Rh(111)/antifluorite-structured Li2O(111); r²SCAN+rVV10 with HSE06 band edges; electron Schottky barrier: 5.02 eV